Calculated properties

When BaIrSiO<sub>6</sub> [P312] is calculated with PBEsol+SOC, the density of states within about 0.2 eV of the Fermi energy is 0.584 states/eV per atom, the largest on-site spin moment is 0.164 μB and the maximum absolute local orbital moment is 0.023 μB.